Computed values

According to SOGGA11, Mo3P2 (P4/mbm) has a cell volume per atom of 14.3 Å³/atom.
At the PET-OMat-S (machine-learned potential) level, Nb4Mn3Fe (Pmmm) shows a cell volume per atom of 14.5 Å³/atom.